Calculated properties

rSCAN gives InB$_{2}$Al$_{4}$N$_{7}$ (space group R3m) a theoretical E$_{gap}$ of 1.41 eV.
WC predicts that Cd$_{6}$S$_{2}$SeTe$_{3}$ (space group Cm) (+2% biaxial strain in (001), no Poisson relaxation) has a theoretical E$_{gap}$ of 0.22 eV.
PBE0 gives LiAgAl$_{2}$Sn$_{2}$Se$_{8}$ (space group Imm2) a theoretical E$_{gap}$ of 1.56 eV.
r2SCAN meta-GGA predicts that InGe$_{3}$O$_{6}$H$_{3}$ (space group R3m) has a volume per atom of 14.3 Å3/atom.